the gas-phase insertion AlCl3 + SiH2 → Al(SiH2Cl)Cl2 by ωB97X-D3(BJ) → length of the reacting Al–Cl bond in the first reactant 2.07 Å, Mayer bond order of the reacting Al-Cl bond in the first reactant 1.27, first reactant's Hirshfeld charge on aluminum 0.54 e
H_i in a-InGaZnO<sub>4</sub> (quench rate 270 K/ps), 168-atom sample no. 7 by HSE06 (remark: a learned potential made the glass; not checked against measurements; the RPA puts such levels lower in energy) → thermodynamic transition level (+1/-1) below E<sub>C</sub> (most favorable site per charge state, only hydride configurations at q = -1) -0.87 eV, trap depth below E<sub>C</sub> of the (+1/-1) level, with the energetically preferred site taken for each charge -0.71 eV